Simulation summary

rhombohedral VTiC2 in R-3m, -2% biaxial strain in the (11-20) plane by GFN1-xTB (tight binding) -> energy relative to the unstrained cell 9.879 meV/atom, mean in-plane stress, positive in tension -8.914 GPa